With DFT-r2SCAN, we obtain for Ca2RhPt3As4 (P-4m2) a wavelength at the reflectance minimum of 420 nm and a R at the reflectance dip of 34 %.
Calculations on La2YCBi (P4/mmm) with r²SCAN+rVV10 yield a wavelength at the reflectance minimum of 560 nm and a R at the reflectance dip of 26 %.